Computed values

WMoN2 (P-6m2), -1% biaxial strain in the (0001) plane
functional: rSCAN
calculated band gap: 0.0 eV

AlBN2 (R3m)
functional: GW (G₀W₀@PBE)
calculated band gap: 4.6 eV